First-principles data

α-cristobalite SiO2(101) with 4.9 single silanols per nm², band of the O-H stretch of hydrogen-bonded OH bonded to Si (the higher in wavenumber of 2 such; one mode per cell) at the reacting site after the step Ge-O-H* + Hf(NMe2)4 → Ge-O-Hf(NMe2)3* + HNMe2 (earlier: GeCl4 binds at O-H and loses Cl as HCl, then H2O replaces the grafted group's Cl with OH, releasing HCl (three times)), 1.6 nm² cell by rev-vdW-DF2 (remark: such values missed their lab check in r2SCAN+rVV10; the product may have lower forms) → harmonic vibrational frequency 3332 cm-1
hexagonal La2O3 [P-3m1], Fe on La's site, charge +1, spin 3, about Cs symmetry, nucleus: La with 7 O at 2.32 to 2.73 Å, 3.38 Å from the atom with the most spin, mean of 2 alike by DFT-HSE06 (remark: hardly checked against measurements for such a metal; the isotropic part lacks core polarization) → A_iso(¹³⁹La) 4.25 MHz, anisotropic ¹³⁹La hyperfine coupling constant b (A∥ = a + 2b) 0.63 MHz
Si0.5Ge0.5(100)-p(2×2) (clean, asymmetric-dimer model), C atom (bonded to H, 2 C and Ru; one of 5 alike) of intact adsorbed Ru(EtCp)2, adsorbed at a surface density of 0.82 × 10¹⁴ per cm² by r²SCAN ΔSCF on r²SCAN+rVV10 geometries (remark: not checked against measurements; one random arrangement of the alloy; partly dissociated, with a bond stretched by over 18%) → core-level C 1s binding-energy shift (relative to C bonded to H, 2 C and Ru in gaseous Ru(EtCp)2, a mean over 5 such atoms) 0.07 eV, initial-state part of the C 1s shift (relative to C bonded to H, 2 C and Ru in gaseous Ru(EtCp)2, a mean over 5 such atoms) 1.78 eV, final-state (screening) part of the C 1s shift (relative to C bonded to H, 2 C and Ru in gaseous Ru(EtCp)2, a mean over 5 such atoms) -1.71 eV
amorphous InZnO_x (In/Zn = 1/2), Zn atom (bonded to 4 O at 1.94 to 2.02 Å), quenched, defect-free, sample ID 5 by DFT-r2SCAN (remark: such values missed their lab check; a learned potential made the glass) → ⁶⁷Zn quadrupolar coupling constant C_Q -13.5 MHz, electric-field-gradient (EFG) asymmetry η 0.37
RuAl (ruthenium monoaluminide) [Pm-3m, no. 221], randomly distributed substitutional Re on Al sites, defect-to-lattice-site ratio 2.8:100, corresponding to 6% of the aluminum positions by LDA on PBEsol geometries → electronic density of states at the Fermi energy, N(E_F) 0.72 states/(eV atom)
BAs (boron monoarsenide) [F-43m, no. 216], Be interstitial at the As-core 90° Shockley partial dislocation, Burgers vector 1/6⟨112⟩, line along ⟨110⟩, glide plane (111), core structure: glide set, with the double-period reconstruction, one defect per 13.5 Å of line by HSE06 on r²SCAN geometries (remark: not checked against measurements) → equilibrium charge state q at the dislocation core for E_F = E_VBM + 46% of E_g -2 e, most stable charge state in the bulk with the Fermi level 46% of the way up the gap 2 e, ε(+2/+1) − E_VBM in the bulk 1.26 eV, ε(+1/0) − E_VBM in the bulk 1.63 eV
Pt [Fm-3m], P on Pt's site at the coherent twin boundary on (111) by DFT-r2SCAN (remark: not checked against measurements; a lower structure may be missing) → E_seg at the site nearest the fault plane, negative for binding -0.453 eV
the reaction Pt(CH3)3(Cp)* → Pt(CH3)3* + (Cp)* on Si-terminated PtSi(011) (axes b < a < c) precovered with 2.5 H per nm², 1.58 nm² cell by harmonic transition-state theory on rev-vdW-DF2 (remark: this method missed its lab check on clean surfaces' barriers; the path may rise further; only an estimate, as no saddle converged; may be too fast, as any rise to the separated fragments isn't counted) → log10 of the rate constant of the forward reaction in s⁻¹ at 200 °C 9.8, log10 of the rate constant of the forward reaction in s⁻¹ at 300 °C 10.3, log10 of the rate constant of the forward reaction in s⁻¹ at 400 °C 10.6
Ni at the Σ13 symmetric tilt grain boundary of bcc Mo with boundary plane (510) and tilt axis [001], one solute per 0.76 nm² of boundary area by DFT-r2SCAN (remark: this method missed its lab check) → segregation energy at the most stable site, relative to a substitutional site in bulk Mo (negative = favorable segregation) -1.63 eV
amorphous HfO2 on an amorphous In3GaZn2O8 substrate, O atom (bonded to 3 Hf at 2.00 to 2.10 Å; 2.3 Å from the defect's centre; 3.2 Å into the amorphous HfO2 from the interface) at an O vacancy (charge +2; 5.5 Å into the amorphous HfO2 from the interface) in a stack by PBEsol ΔSCF on HSE06 geometries (remark: atoms' shifts narrowly missed their lab check; one small model of the interface; includes a wider rearrangement of the stack; atoms move off their sites; not converged with the cell's size) → XPS binding-energy shift of O 1s from the same atom's defect-free value 0.37 eV, O 1s core-level shift in the initial-state approximation, with respect to the same atom in the absence of the defect 0.35 eV
I-covered TiN(100) at a coverage of 11.2 I atoms/nm², starting from the clean surface, removal of one surface atom as TiI3(g), A = 0.71 nm² per surface cell by r²SCAN+rVV10 (remark: not checked against measurements; a rebuilt layer, which a real surface needn't reach; an upper bound) → removal energy at the easiest site found, with any ligands taken from the surface 1.97 eV
amorphous GaZnO_x (Ga/Zn = 1/1), O atom (bonded to 1 Ga and 3 Zn; 3.78 Å from the defect) at an O vacancy holding two H (charge +2; as one H on metal and a hydroxyl; the missing O was bonded to 2 Ga and 1 Zn; nearest metals Ga at 1.8 Å, Zn at 2.2 Å, Ga at 2.9 Å, Zn at 3.1 Å and Ga at 3.2 Å) by HSE06 on r²SCAN geometries (remark: such values missed their lab check; a learned potential made the glass) → C_Q(¹⁷O) -1.73 MHz
c-elemental silicon, Te–Sn defect pair (Te_Si–Sn_Si), charge 0, atom: Sn with 3 Si at 2.51 to 2.52 Å and 1 Te at 2.85 Å, part of the defect by r²SCAN ΔSCF (remark: such values missed their lab check, which had only other elements; one k-point can split like atoms by about 0.3 eV; less sure, as charge may have moved towards the hole) → Sn 3d core-level shift with respect to Sn_Si in the 0 charge state 0.28 eV, core-hole screening contribution to the Sn 3d binding-energy shift with respect to substitutional Sn_Si with charge 0 -0.28 eV
a (001) superlattice of anatase TiO2 and SiO2, 2 and 1 cation planes in turn, stress-free, space group C2/c, the ideal anatase cell's axes a ≤ b by PBEsol on r²SCAN+rVV10 geometries (remark: this method missed its lab check) → optical dielectric constant along the a axis 5.52, relative permittivity at optical frequencies for E ∥ b 5.52, ε_∞ along c 5.41
homogeneous gas-phase protolytic reaction between WBr3I2 and HI producing WBr2I3 and HBr by ωB97X-D3(BJ) → internuclear separation of the reacting W–Br bond in the first reactant 2.35 Å, W–Br Mayer bond order in the first reactant (reacting bond) 1.23, Hirshfeld partial charge on the W atom of the first reactant 0.32 e, internuclear distance of the reacting H–I bond in the second reactant 1.61 Å, second-reactant Mayer bond order for the H–I bond that undergoes reaction 0.99
HfSiO4 (hafnium(IV) silicate) [I4_1/amd, no. 141], Ti–B defect pair (Ti_Hf–B_Si), charge 0, spin 1/2, about Cs symmetry, nucleus: O with 1 Si at 1.62 Å, 1 Hf at 2.09 Å and 1 Ti at 2.26 Å, 2.67 Å from the atom with the most spin, mean of 2 alike by DFT-HSE06 (remark: a lower, rearranged state exists) → principal component of A(¹⁷O) with the smallest absolute value -0.73 MHz, ¹⁷O principal hyperfine coupling constant (middle by magnitude) -0.91 MHz, largest-magnitude principal value of the ¹⁷O hyperfine tensor -9.93 MHz, A_iso^core(¹⁷O) 2.22 MHz
Ga2O3 in the amorphous phase, O atom (neighbours Ga at 1.85 Å (which has 4 O), Ga at 1.88 Å (5 O), Ga at 2.01 Å (5 O)), quenched, defect-free, sample ID 8, 1 eV broadening applied, energy calibrant: measured ZnO peak by r²SCAN with half a core hole (remark: not checked against measurements; a learned potential made the glass) → X-ray absorption cross-section σ at O K-edge peak 1 of 2 1.56 Mb, cross section at the 2nd of 2 maxima in the O K-edge NEXAFS 1.09 Mb
amorphous In-Ga-Zn oxide (In:Ga:Zn = 4:1:1), O atom (bonded to 3 In and 1 Ga; 2.65 Å from the defect) at an O vacancy with one H 2.6 Å away (charge -1; as H on metal; the missing O was bonded to 3 In and 1 Zn; the metals nearest to the vacant site are Ga at 1.7 Å, In at 1.7 Å, In at 2.5 Å, In at 2.9 Å and Zn at 3.2 Å) by DFT-r2SCAN (remark: not checked against measurements; a learned potential made the glass; metals trap two of the electrons, and in HSE06 such forms are almost never as stable as charge +1; without the cell's charged background, about 0.2 eV higher per unit of positive charge; with the core hole its sign may differ) → initial-state oxygen 1s core-electron binding energy minus its mean value in the film without defects 0.10 eV, defect-induced initial-state shift in the O 1s binding energy of the same atom -0.08 eV
monoclinic ZrO2 [P21/c], N on O's site next to N on O's site, charge +3, spin 1/2, on the O site with 3 Zr at a mean 2.09 Å and the O site with 3 Zr at a mean 2.09 Å, about C1 symmetry, nucleus: Zr with 6 O at 2.04 to 2.26 Å and 1 N at 2.49 Å, 2.49 Å from the atom with the most spin by r²SCAN on HSE06 geometries → quadrupolar coupling constant of ⁹¹Zr -52.3 MHz, integrated spin magnetization in the atom's Voronoi volume 0.022 electrons
the gas-phase ion-pair formation e⁻ + Fe(C4H6)(CO) → Fe(C4H6)⁻ + CO⁺ + e⁻, ligand: butadiene by CCSD(T)//ωB97X-D3(BJ) (remark: not checked against measurements; some of this molecule's thresholds have a large triples correction; a ground state's spin is unsure) → thermodynamic threshold (T = 0 K) 15.26 eV
transition state for F diffusion into Al-terminated NiAl(100), 1.5 × 10¹⁴ F atoms/cm², between the preferred adsorption site and the preferred site up to 2.15 Å below the surface by rev-vdW-DF2 → largest host-lattice atomic displacement u_max 0.86 Å, lattice distortion energy of the host 1.85 eV
reaction Ni(acac)2* → Ni(CH3C(O)CHC(CH2)O)(acac)* + H* on Ni/Si-terminated NiSi(111) precovered with 7.8 Ni per nm², 1.54 nm² cell, acac: acetylacetonate by optB88-vdW//rev-vdW-DF2 (remark: the same calculation in rev-vdW-DF2 missed its lab check on clean surfaces' barriers; it binds differently on the clean surface) → transition-state energy relative to that on the clean surface, both referenced to the gas phase 0.10 eV
ZB indium monophosphide, P–C defect pair (P_In–C_P), charge 0, spin 1/2, about Cs symmetry, nucleus: In with 1 C at 2.32 Å and 3 P at 2.58 to 2.61 Å, 5.98 Å from the atom with the most spin by DD-PBE0 on HSE06 geometries (remark: the isotropic part lacks core polarization) → A_iso(¹¹⁵In) 321 MHz, ¹¹⁵In dipolar hyperfine coupling T (A∥ = A_iso + 2T) 7.94 MHz
Ta4N3 [I4/mmm], C migration by the interstitial mechanism, on the way C takes a site of N and pushes that atom out, at the highest saddle for diffusion in three dimensions, C next to 4 Ta, host N displaced off the lattice sites by DFT-r2SCAN → energy ħω of the lower of the two C modes transverse to the diffusion path (frozen lattice) 47 meV, higher vibrational energy ħω of C perpendicular to the migration path (host atoms fixed) 137 meV